Q: What does r2SCAN+rVV10 with HSE06 band edges give for a Pm3̄m CoGa (111)/R3̄m RbHoO₂ (0001) stack (remark: this method failed a lab check: a barrier's change between two metals on one substrate; 4f levels left out)?
A: The electron barrier is 4.34 eV and the hole barrier is 0.72 eV.

Q: What does r2SCAN+rVV10 with HSE06 band edges give for Cu (111) on MgF₂ (110)?
A: The electron barrier is 3.00 eV.

Task: estimate the r2SCAN with HSE06 band edges result for a NbAu₂ contact to InP (001) (remark: this method failed its lab check).
Answer: electron barrier 0.35 eV and hole barrier 0.98 eV

Task: estimate the r2SCAN with HSE06 band edges result for an Ir contact to ZnTe (110) (remark: this method failed a lab check: a barrier's change between two contacts on one III–V crystal; this method failed a lab check: a barrier's change between two nitrides or other such compounds on Si or Ge).
Answer: electron barrier 1.36 eV and hole barrier 0.59 eV

Q: What does r2SCAN+rVV10 with HSE06 band edges give for a P6₃/mmc NiSb (0001)/C2/c ZrMo₂O₈ (201̄) stack (remark: this method failed a lab check: a barrier's change between two metals on one substrate)?
A: The electron barrier is 0.73 eV and the hole barrier is 3.60 eV.

Task: estimate the r2SCAN+rVV10 with HSE06 band edges result for a P6₃/mmc Hf (0001)/P4mm PbTiO₃ (100) stack (remark: this method failed a lab check: a barrier's change between two metals on one substrate).
Answer: electron barrier 0.17 eV and hole barrier 2.69 eV

Q: What does r2SCAN with HSE06 band edges give for a TaNi₃ contact to c-BN (001) (remark: this method failed its lab check)?
A: The electron barrier is 3.63 eV and the hole barrier is 2.15 eV.

Q: What does r2SCAN+rVV10 with HSE06 band edges give for monolayer PtS2 on TaSe2 (remark: this method failed a lab check: a barrier's change between two contacts, against spectra)?
A: The electron barrier is 1.287 eV and the hole barrier is 1.363 eV.

Task: estimate the r2SCAN with HSE06 band edges result for Ba on AlSb(110) (remark: this method failed a lab check: a barrier's change between two contacts on one III–V crystal; this method failed a lab check: a barrier's change between two nitrides or other such compounds on Si or Ge).
Answer: electron barrier 0.84 eV and hole barrier 0.73 eV

Task: estimate the r2SCAN+rVV10 with HSE06 band edges result for Fe(110) on SrSnO3(001) (orthorhombic perovskite structure) (remark: the interface didn't stay intact).
Answer: electron barrier 0.02 eV

Task: estimate the r2SCAN with HSE06 band edges result for YCu2 on ZnO(10-10) (remark: this method failed its lab check).
Answer: electron barrier -0.38 eV and hole barrier 2.87 eV

Q: What does r2SCAN+rVV10 with HSE06 band edges give for Zr(0001) on LiYF4(112) (scheelite structure)?
A: The electron barrier is 3.19 eV.

Experiment gives Cu on Ga2O3 (β) a Schottky barrier for electrons of 1.32 eV (film, 1.6e+18 carriers per cm³, n-type, sputtered contact on PLD epilayer, ideality factor 1.03, I-V).
Task: estimate the r2SCAN+rVV10 with HSE06 band edges result for Cu (001) on corundum-structured Ga₂O₃ (0001).
Answer: electron barrier 1.63 eV

Task: estimate the r2SCAN with HSE06 band edges result for LaZn4 on Si(001) (remark: this method failed its lab check).
Answer: electron barrier 0.36 eV and hole barrier 0.76 eV

Task: estimate the r2SCAN with HSE06 band edges result for a PtSi contact to Si (110), with Sb segregation (remark: this method failed its lab check).
Answer: electron barrier 0.47 eV and hole barrier 0.65 eV

Q: What does r2SCAN with HSE06 band edges give for a BaSi contact to β-Ga₂O₃ (001) (remark: this method failed its lab check)?
A: The electron barrier is -0.04 eV and the hole barrier is 4.23 eV.